Q: What does r2SCAN give for ThMg27B56 (P6/m)?
A: The E_form is -0.18 eV atom⁻¹.

Task: estimate the r2SCAN result for K2Sn2O3 (P42/nnm).
Answer: E_form -1.59 eV atom⁻¹